Calculated properties

DFT (r2SCAN) run on triclinic Sr₈Pt₂PdAu (P1̄, no. 2) finished: DOS near EF (about ±0.4 eV) = 0.574 states/eV per atom, modulus of rigidity (Hill average) = 7.52 GPa, isotropic Young's modulus in the Voigt–Reuss–Hill (VRH) scheme = 19.84 GPa, maximum zone-centre phonon frequency ω_max of the modelled cell = 127.0 cm^-1, energy relative to the composition-weighted average of Sr₄PtPd and Sr₄PtAu in their C2/m forms = -0.258 meV/atom, Hill-averaged Poisson ratio = 0.319
HSE06+D3 run on hexagonal AgCN (P6mm, no. 183) finished: crystal density = 3.692 g/cm³, average nearest-neighbor distance ⟨dNN⟩ = 1.441 angstrom, a-axis length = 3.658 angstrom, unit cell dimension c = 5.197 angstrom, mean Ag-site bond distance (CN = 2) = 2.021 angstrom; vs measured: AgCN (hexagonal): density = 3.95 g/cm³ (293 K)
DFT (r2SCAN) run on rhombohedral NaLi₂PBr₆ (R3̄, no. 148) finished: atomic volume = 26.3 Å3/atom
DFT (PBEsol) run on half-Heusler MgNiSb finished: DOS near EF (about ±0.2 eV) = 0.474 states/eV per atom, ⟨vF⟩ = 6.831 10⁵ m/s, direction-averaged Drude plasma frequency = 5.917 eV, orientation-averaged ρλ product = 10.34 10⁻¹⁶ Ω m²
DFT (r2SCAN) run on monoclinic BaSrMgB₂S₆ (Cm, no. 8), +1% biaxial strain in the (100) plane (remark: without LO-TO splitting) finished: highest phonon wavenumber at q = 0 (without LO–TO splitting) = 855 cm^-1
HSE06+D3(BJ) run on rhombohedral Hf₂TiSe₆ (R3̄, no. 148) finished: calculated band-gap energy = 0.42 eV
vdW-DF3-opt1 run on monoclinic AsTe₂ (C2/m, no. 12) finished: atomic volume = 28.1 Å3/atom
DFT (r2SCAN) run on hexagonal Mn₂CSb (P6₃/mmc, no. 194) finished: formation energy per atom = 0.08 eV per atom
r2SCAN+D3(BJ) run on rhombohedral TiSnPtS₆ (R3, no. 146), +2.4% biaxial strain in the (0001) plane, other dimensions held finished: half-trace of the in-plane stress tensor (compression negative) = 3.591 GPa
DFT (PBEsol) run on tetragonal NaLiGa₂Te₄ (I4̄, no. 82) finished: static dielectric constant ε0 = 10.0
WC run on rhombohedral In₅N₄P (R3m, no. 160), at 5 GPa finished: atomic volume = 16.9 Å3/atom
DFT (PBEsol) run on tetragonal Ba₂GeO₄ (I4/mmm, no. 139), +2% uniaxial strain along [001] finished: calculated band-gap energy = 2.44 eV
DFT-LDA run on CdMgS2 (P4/mmm) finished: atomic volume = 18.1 Å3/atom
r2SCAN+rVV10 run on Ca2PbSnO6 (P21/c) finished: formation energy per atom = -2.29 eV per atom
PET-OMAD-S (machine-learned potential) run on tetragonal Al₄C₂SSe (I4̄, no. 82) finished: modulus of rigidity (Hill average) = 63.09 GPa, isotropic Young's modulus in the Voigt–Reuss–Hill (VRH) scheme = 158.6 GPa, elastic stiffness c11 = 167.4 GPa, elastic stiffness c12 = 73.85 GPa, elastic stiffness c13 = 84.68 GPa, elastic stiffness c33 = 158.1 GPa
HISS run on cubic SrThF₆ (Fm3̄m, no. 225) finished: calculated band-gap energy = 9.61 eV
DFT (PBEsol) run on Cd4SSe2Te (P-4m2) finished: calculated min. direct gap = 0.422 eV
HSEsol+SOC run on hexagonal Ru₇Rh (P6̄m2, no. 187) finished: DOS near EF (about ±0.2 eV) = 0.636 states/eV per atom
PET-MAD-S 1.6 (machine-learned potential) run on tetragonal PtAl₅ (I4/mcm, no. 140) finished: lowest optical-branch frequency at the BZ center (negative for an imaginary mode) = 117.4 cm^-1
hybrid DFT (HSE06) run on Ba2P (I41/amd) finished: formation energy per atom = -0.92 eV per atom
DFT (r2SCAN) run on monoclinic Cu₂In₂S₃Te (C2, no. 5) finished: a-axis length = 12.78 angstrom, unit-cell edge length b = 5.712 angstrom, unit cell dimension c = 5.679 angstrom, crystal density = 5.184 g/cm³, average nearest-neighbor distance ⟨dNN⟩ = 2.394 angstrom, lattice angle β of the conventional cell = 116.2 degrees
DFT (PBEsol) run on hexagonal BaSrAu₄ (P6/mmm, no. 191) finished: ρλ along the c-axis = 38.70 10⁻¹⁶ Ω m²
r2SCAN+SOC run on trigonal Cd₅HgS₄Se₂ (P3̄m1, no. 164) finished: formation energy per atom = -0.59 eV per atom
DFT-LDA run on trigonal InAlBAs₃ (P3m1, no. 156) finished: lowest optical-branch frequency at the BZ center (negative for an imaginary mode) = 45.18 cm^-1